Computed values

Crystal & Case & Functional & Remark & EB(I 3d5/2) (adsorbate-free surface E_vac = 0, calibrated to one experimental line) [eV] \\
\hline
adsorbate-free wurtzite-type ZnO(10-10) & I atom (bonded to 2 Zn of the surface) of reacted SiH2I2 (split into H2ISi (on O and Zn) and I (on Zn)), coverage 0.75 per nm² & r2SCAN ΔSCF on r2SCAN+rVV10 geometries & its lab check passed, but had no case like this; other products may be lower & 624.94 \\